First-principles data

At the RPBE//rev-vdW-DF2 level, the reaction Ir(hfac)* + H* → Ir* + Hhfac* on Ir(211) (Hhfac: hexafluoroacetylacetone (enol), hfac: hexafluoroacetylacetonate) (remark: the saddle is only one stage's, and another may be higher; DFT didn't follow the whole path) shows an activation barrier with respect to the separately adsorbed reactants of 1.60 eV. According to r2SCAN+rVV10//rev-vdW-DF2, the adsorbate reaction H$_2$* + F* ⟶ HF* + H* on the (110) surface of molybdenum (remark: the same calculation in rev-vdW-DF2 missed its lab check; probably too high; only an estimate, as no saddle converged) has an activation barrier with respect to the separately adsorbed reactants of 0.78 eV.